a Si dangling bond (backed by three Si) near the interface of HfO2 on Si(001), 0.7 Å into the Si from interface 2, the lower (001) face of Si against HfO2, total charge 0, reaction: Si-H + HF → Si-F + H2 / HISS (remark: one path at one site in one model; not checked against measurements) / barrier for the forward reaction 1.67 eV / reverse reaction barrier 2.43 eV / EFS − EIS -0.76 eV
MoO2F2 on the (110) surface of molybdenum precovered with 10.7 silicon atoms per nm², A = 1.12 nm² / optB88-vdW//rev-vdW-DF2 (remark: the same calculation in rev-vdW-DF2 missed its lab check on clean surfaces; the surface itself rearranges; an adsorbed state may be short-lived; it may split as it lands) / ΔΔE_ads vs. clean surface (positive = weaker binding) 1.81 eV
alpha-Al2O3 [R-3c, no. 167], palladium incorporated on the aluminum sublattice (Pd_Al), charge -2, spin 1/2, about C1 symmetry, nucleus: O with 3 Al at 1.78 to 1.88 Å and 1 Pd at 2.41 Å, 2.41 Å from the atom with the most spin / r²SCAN on HSE06 geometries / nuclear quadrupole coupling constant of ¹⁷O 2.91 MHz / spin-up minus spin-down electron count in the atom's Voronoi cell 0.020 electrons
SiO2(101) (α-cristobalite, single SiOH: 4.9 nm⁻²), C atom (in C5H14OSbSeSi; bonded to 3 H and C) of the adsorbed product of the step O-Sb(OEt)2* + Se(SiMe3)2 → O-Sb(OEt)(Se(SiMe3))* + SiMe3(OEt) (earlier: Sb(OEt)3 binds at O-H and loses OEt as EtOH), areal coverage of 0.61 per square nanometer / r²SCAN on r²SCAN+rVV10 geometries (remark: the product may have lower forms) / net Bader charge of the carbon atom in the ground state -0.02 e
orthorhombic TiSi2 [Cmcm, no. 63], Ge impurity, chemical potentials bounded by the elemental phases or spontaneous vacancy formation, competing compounds not considered / RPBE on r²SCAN geometries (remark: the same calculation in r2SCAN missed its lab check) / equilibrium activation energy for diffusion by the Si vacancy mechanism, relative to its most stable site (Ti-rich limit) 0.70 eV / equilibrium activation energy for diffusion by the Si vacancy mechanism, relative to its most stable site (Si-rich limit) 1.39 eV
MgZnSe2 [P-4m2], B on Se's site, an ordered alloy / r²SCAN+rVV10 with HSE06 band edges (remark: such peaks were too low in GaN) / emission peak energy for radiative hole capture in charge state -1 0.99 eV
zinc blende CdTe [F-43m, no. 216], complex formed by chlorine incorporated on the tellurium sublattice and interstitial hydrogen (Cl_Te–H_i), charge 0, atom: Cl with 3 Cd at 2.62 to 3.22 Å, part of the defect / r²SCAN ΔSCF (remark: such values missed their lab check, which had only other elements) / Cl 2p binding energy minus that of chlorine substituting for tellurium in charge state +1 -0.75 eV / initial-state Cl 2p binding-energy shift with respect to the Cl_Te defect with charge +1 -0.92 eV / final-state screening term in ΔEB(Cl 2p) relative to Cl_Te(q = +1) 0.17 eV
hexagonal TaN [P-62m, no. 189], vacancy-mediated migration of sodium, Ta sublattice, paired with V_Ta, rich limits at the elemental references or the onset of spontaneous vacancy formation, other compounds not considered / DFT (r2SCAN) (remark: this method missed its lab check; may not be converged with the cell's size; diffusion in real samples may be far faster) / Ea for diffusion, equilibrium cv, Ta-rich 7.33 eV / Ea for diffusion, equilibrium cv, N-rich 4.63 eV